gaseous W(O)Et4, name: tetraethyloxotungsten by binary-encounter-Bethe (BEB) theory on G0W0 levels//ωB97X-D3(BJ) (remark: not checked against measurements) => total electron impact ionisation cross-section at 70 eV 32.6 Å², total electron impact ionisation cross-section at 100 eV 31.5 Å², total electron impact ionisation cross-section at 200 eV 24.8 Å², total electron impact ionisation cross-section at 500 eV 14.5 Å², total electron impact ionisation cross-section at 1000 eV 8.74 Å²
gaseous CoI2, name: cobalt diiodide by binary-encounter-Bethe (BEB) theory on G0W0 levels//ωB97X-D3(BJ) (remark: not checked against measurements) => total electron impact ionisation cross-section at 70 eV 13.7 Å², total electron impact ionisation cross-section at 100 eV 12.8 Å², total electron impact ionisation cross-section at 200 eV 9.92 Å², total electron impact ionisation cross-section at 500 eV 5.85 Å², total electron impact ionisation cross-section at 1000 eV 3.58 Å²
gaseous SiH2(OH2), name: aquadihydridosilicon by binary-encounter-Bethe (BEB) theory on G0W0 levels//ωB97X-D3(BJ) (remark: not checked against measurements) => total electron impact ionisation cross-section at 70 eV 7.63 Å², total electron impact ionisation cross-section at 100 eV 7.12 Å², total electron impact ionisation cross-section at 200 eV 5.37 Å², total electron impact ionisation cross-section at 500 eV 3.05 Å², total electron impact ionisation cross-section at 1000 eV 1.83 Å²
gaseous Si(iPr)4, name: tetraisopropylsilane by binary-encounter-Bethe (BEB) theory on G0W0 levels//ωB97X-D3(BJ) (remark: not checked against measurements) => total electron impact ionisation cross-section at 70 eV 40.2 Å², total electron impact ionisation cross-section at 100 eV 38.6 Å², total electron impact ionisation cross-section at 200 eV 30.0 Å², total electron impact ionisation cross-section at 500 eV 17.3 Å², total electron impact ionisation cross-section at 1000 eV 10.4 Å²
gaseous RhOI2, name: diiodooxorhodium by binary-encounter-Bethe (BEB) theory on G0W0 levels//ωB97X-D3(BJ) (remark: not checked against measurements) => total electron impact ionisation cross-section at 70 eV 17.2 Å², total electron impact ionisation cross-section at 100 eV 16.3 Å², total electron impact ionisation cross-section at 200 eV 12.7 Å², total electron impact ionisation cross-section at 500 eV 7.38 Å², total electron impact ionisation cross-section at 1000 eV 4.46 Å²
gaseous HfCl3, name: hafnium trichloride by binary-encounter-Bethe (BEB) theory on G0W0 levels//ωB97X-D3(BJ) (remark: not checked against measurements) => total electron impact ionisation cross-section at 70 eV 14.5 Å², total electron impact ionisation cross-section at 100 eV 13.8 Å², total electron impact ionisation cross-section at 200 eV 10.6 Å², total electron impact ionisation cross-section at 500 eV 6.08 Å², total electron impact ionisation cross-section at 1000 eV 3.64 Å²
gaseous PH2(SMe), name: (methanethiolato)phosphine by binary-encounter-Bethe (BEB) theory on G0W0 levels//ωB97X-D3(BJ) (remark: not checked against measurements) => total electron impact ionisation cross-section at 70 eV 11.7 Å², total electron impact ionisation cross-section at 100 eV 11.0 Å², total electron impact ionisation cross-section at 200 eV 8.24 Å², total electron impact ionisation cross-section at 500 eV 4.61 Å², total electron impact ionisation cross-section at 1000 eV 2.74 Å²
gaseous SiH2(tBu), name: (tert-butyl)dihydridosilicon by binary-encounter-Bethe (BEB) theory on G0W0 levels//ωB97X-D3(BJ) (remark: not checked against measurements) => total electron impact ionisation cross-section at 70 eV 16.3 Å², total electron impact ionisation cross-section at 100 eV 15.5 Å², total electron impact ionisation cross-section at 200 eV 11.9 Å², total electron impact ionisation cross-section at 500 eV 6.79 Å², total electron impact ionisation cross-section at 1000 eV 4.07 Å²
gaseous InMe2(CH2SiMe3), name: dimethyl(trimethylsilylmethyl)indium by binary-encounter-Bethe (BEB) theory on G0W0 levels//ωB97X-D3(BJ) (remark: not checked against measurements) => total electron impact ionisation cross-section at 70 eV 27.7 Å², total electron impact ionisation cross-section at 100 eV 26.6 Å², total electron impact ionisation cross-section at 200 eV 20.8 Å², total electron impact ionisation cross-section at 500 eV 12.2 Å², total electron impact ionisation cross-section at 1000 eV 7.38 Å²
gaseous PMe2(SiMe3), name: dimethyl(trimethylsilyl)phosphine by binary-encounter-Bethe (BEB) theory on G0W0 levels//ωB97X-D3(BJ) (remark: not checked against measurements) => total electron impact ionisation cross-section at 70 eV 24.1 Å², total electron impact ionisation cross-section at 100 eV 22.8 Å², total electron impact ionisation cross-section at 200 eV 17.4 Å², total electron impact ionisation cross-section at 500 eV 9.90 Å², total electron impact ionisation cross-section at 1000 eV 5.92 Å²
gaseous InMe2(NHtBu), name: (tert-butylamido)dimethylindium by binary-encounter-Bethe (BEB) theory on G0W0 levels//ωB97X-D3(BJ) (remark: not checked against measurements) => total electron impact ionisation cross-section at 70 eV 26.0 Å², total electron impact ionisation cross-section at 100 eV 25.2 Å², total electron impact ionisation cross-section at 200 eV 20.0 Å², total electron impact ionisation cross-section at 500 eV 11.8 Å², total electron impact ionisation cross-section at 1000 eV 7.21 Å²
gaseous IrH2, name: iridium dihydride by binary-encounter-Bethe (BEB) theory on G0W0 levels//ωB97X-D3(BJ) (remark: not checked against measurements) => total electron impact ionisation cross-section at 70 eV 8.92 Å², total electron impact ionisation cross-section at 100 eV 8.50 Å², total electron impact ionisation cross-section at 200 eV 6.65 Å², total electron impact ionisation cross-section at 500 eV 3.89 Å², total electron impact ionisation cross-section at 1000 eV 2.35 Å²